First-principles data

formula, symmetry, theory, density of states within about 0.4 eV of the Fermi level [states/eV per atom]
tetragonal Ba2YAg3Bi4, P-4m2, BLYP, 0.408